{"formula": "Ba₂In₃Ge", "sg": "Pmm2", "xc": "r2SCAN meta-GGA", "Ge 4s orbital occupancy per atom": 1.4, "centroid of the occupied Ge 4s PDOS (EF = 0) [eV]": -8.50, "Ge 4p orbital occupancy per atom": 3.3, "centroid of the occupied Ge 4p PDOS (EF = 0) [eV]": -2.29}
{"formula": "K₃Sc₃NpTe₈", "sg": "R3̄m", "xc": "r2SCAN+rVV10", "NV (300 K) [cm^-3]": 2.4e+19, "valence-band separation Ev1 − Ev2 within the VBM spin channel [eV]": 0.00, "absolute VBM↑–VBM↓ separation [eV]": 0.23}
{"formula": "Eu3GeO5", "sg": "Cmc21", "xc": "r2SCAN meta-GGA", "saturation magnetisation μ_0M_s [T]": 1.82, "degree of spin polarisation at the Fermi energy [%]": 100}
{"formula": "Zr₂ZnN", "sg": "Cmcm", "xc": "r2SCAN meta-GGA", "unscreened Drude plasma frequency ħω_p [eV]": 3.16, "lowest bare plasma energy over all polarisations [eV]": 2.35, "lowest plasmon frequency [eV]": 15.36, "fraction of incident sunlight absorbed by an opaque specimen [%]": 44, "visible light transmittance of a 10 nm film [%]": 23, "spectral width of the indefinite-permittivity range [eV]": 0.00}
{"formula": "Hf4GaP", "sg": "I422", "xc": "r2SCAN meta-GGA", "imaginary part of the interband dielectric function at 0.5 eV": 46, "imaginary part of the interband dielectric function at 0.75 eV": 29, "imaginary part of the interband dielectric function at 1 eV": 26, "imaginary part of the interband dielectric function at 1.25 eV": 22, "imaginary part of the interband dielectric function at 1.5 eV": 19, "imaginary part of the interband dielectric function at 2 eV": 16}
{"formula": "BaPd₂BiSb", "sg": "P2₁/m", "xc": "r2SCAN+rVV10", "imaginary part of the interband dielectric function at 3 eV": 8.3, "imaginary part of the interband dielectric function at 5 eV": 7.6}
{"formula": "half-Heusler yttrium platinum bismuthide", "xc": "r2SCAN+rVV10", "average QTAIM atomic volume of Y [Å^3]": 15.9, "average QTAIM atomic volume of Pt [Å^3]": 28.0, "average QTAIM atomic volume of Bi [Å^3]": 30.5}
{"formula": "Ba₂AuAl₇", "sg": "P4̄m2", "xc": "r2SCAN meta-GGA", "DOS at the Fermi level [per eV per atom]": 0.36}
{"formula": "Mg₄Cu₂Ga₃", "sg": "C2/m", "xc": "r2SCAN meta-GGA", "DOS at the Fermi level [per eV per atom]": 0.28}
{"formula": "ordered LaIr₂As₀.₅P₁.₅", "sg": "P4̄m2", "xc": "r2SCAN meta-GGA", "remark": "metallic, and in good metals electrons carry most of the heat", "B/G": 2.27, "longitudinal wave velocity [km/s]": 4.99, "transverse speed of sound [km/s]": 2.63, "average sound speed v_avg [km/s]": 2.94, "TD [K]": 338, "minimum lattice thermal conductivity [W/m·K]": 0.85}
{"formula": "Ca4GeSb", "sg": "C2/c", "xc": "r2SCAN meta-GGA", "bulk resistivity times mean free path along the axis where the product is largest [×10⁻¹⁶ Ω m²]": 575, "degree of transport spin polarisation [%]": 3}
{"formula": "Ir₃Ge₇", "sg": "Im3̄m", "xc": "r2SCAN meta-GGA", "Ir 5d orbital occupancy per atom": 8.0, "centroid of the occupied Ir 5d PDOS (EF = 0) [eV]": -4.10, "Ge 4s orbital occupancy per atom": 1.5, "centroid of the occupied Ge 4s PDOS (EF = 0) [eV]": -9.01, "Ge 4p orbital occupancy per atom": 2.6, "centroid of the occupied Ge 4p PDOS (EF = 0) [eV]": -4.42}